First-principles data

We ran hybrid DFT (HSE06) on the (100) surface plane of SnLaSe [I4/mmm] (4.2 Å film) and found that its electronic density of states near the Fermi level (within about 0.2 eV) is 0.497 states/eV per atom.

When the (11-20) surface plane of Cu5Ni2Co [R3m] (5.0 Å film) is calculated with DFT (r2SCAN), the E_vac − E_F is 4.36 eV.

We ran DFT (r2SCAN) on Hf substituting for Ti (site 3 of 3) in Ti5B6 [Cmmm] (1 in 20) and found that its electronic density of states near the Fermi level (within about 0.4 eV) is 0.435 states/eV per atom.

We ran SevenNet-0+D3(BJ) (machine-learned potential) on Sn2CaO3 [Pnma] and found that its atomic volume is 18.4 Å³ per atom.

When a neutral vacancy on the nickel sublattice in NiTi2 [I4/mcm] (24-atom cell) is calculated with DFT (r2SCAN), the electronic density of states near the Fermi level (within about 0.4 eV) is 1.424 states/eV per atom.

When the (001) surface plane of Sn3AsTe2 [C2/m] (13.1 Å film) is calculated with vdW-DF3-opt1, the electronic density of states near the Fermi level (within about 0.2 eV) is 0.432 states/eV per atom.

When ordered In0.25Al0.75P [R3m] is calculated with PBEsol+SOC, the calculated largest energy gap near the Fermi level is 1.036 eV and the calculated energy of the lowest unoccupied state relative to the highest occupied state is 1.036 eV.

When copper replacing zinc (site 3 of 4) in ordered ZnS0.5Se0.5 [Pmc21] (1 in 16) is calculated with hybrid DFT (HSE06) (remark: doubtful: it includes the strain energy of another functional's geometry), the substitution energy E_sub is 2.02 eV.

When the (001) surface plane of Al6Fe5 [Immm] (17.7 Å film) is calculated with DFT (PBEsol), the avg. NN distance r_NN is 2.421 Å, the film thickness (nucleus to nucleus) is 15.96 Å and the shortest interatomic contact is 2.368 Å.

When the (110) surface plane of ordered LaSe0.8S0.2 [I4/mmm] (6.0 Å film) is calculated with hybrid DFT (HSE06), the E_vac − E_F is 2.58 eV.

When Zn2Rh2Sr [I4/mmm] is calculated with DFT (PBEsol), the elastic stiffness coefficient c33 is 144.4 GPa, the elastic stiffness coefficient c44 is 38.03 GPa, the ν (Hill average) is 0.357, the polycrystalline longitudinal sound velocity is 4.339 km s⁻¹, the isotropic aggregate V_S is 2.048 km s⁻¹ and the Debye temperature Θ_D from the average sound velocity is 259.3 K.

We ran DFT (PBEsol) on the (10-10) surface plane of AlCoF6 [R-3] (7.2 Å film) and found that its electronic density of states near the Fermi level (within about 0.2 eV) is 0.356 states/eV per atom, its spin polarization P close to the Fermi level is -100 % and its max. atomic spin moment m_s is 3.043 μB.